Calculations on monoclinic V3Mn3Sn2 in No. 6 with r2SCAN (remark: doubtful) yield a net moment of 0.84 μB/atom. With SevenNet-l3i5+D3(BJ) (machine-learned potential), we obtain for trigonal Ga4Te2SeS in No. 156 an energy of formation of -0.43 eV/atom. Calculations on hexagonal InGaO3 ((0001) biaxial strain, ε_∥ = +2%, ε_⊥ = 0) with PBEsol (remark: without LO-TO splitting) yield a top optical phonon of 621 cm-1. Calculations on orthorhombic TiSi2O6 in No. 21 (external pressure of 4 GPa) with SCAN yield a theoretical smallest direct gap of 4.831 eV. With GW (G₀W₀@PBE), we obtain for rhombohedral MgHgS2 in No. 160 a theoretical band gap of 1.50 eV. With r²SCAN+rVV10, we obtain for orthorhombic germanium monosulfide in No. 62 a bulk modulus of 30 GPa. Experiment gives it a bulk modulus of 40.7 GPa (alpha-SnS type). With PBE, we obtain for monoclinic SrMn2O4 in No. 15 ([100] axis strained uniaxially by +0.5%) a longest distance from Mn to its first shell of neighbours of 1.902 Å and a mean transverse strain of -0.183 %. With r2SCAN, we obtain for cubic TiW in No. 221 ([111] axis strained uniaxially by -1.2%) a volume of 15.9 Å³/atom.